Calculations on Zr-site Hf in zirconium titanium silicide (ZrTiSi$_4$) [F222, no. 22] (16.7% Hf substitution) with PBE yield a length of lattice vector a of 4.961 Å, a b lattice parameter of 8.494 Å, a lattice parameter c of 8.799 Å, an average distance from the dopant site to its 10 nearest neighbors of 2.762 Å and a relative change in mean atomic volume of -0.323 %.
Calculations on a (11$\bar{2}$0)-oriented Ti$_2$Pt$_2$GeSi surface [R3m, no. 160] (8.3 Å thick layer) with PBEsol yield a mean NN distance of 2.475 Å, a film thickness measured between the outermost atomic centers of 6.404 Å and a closest atom–atom distance of 2.402 Å.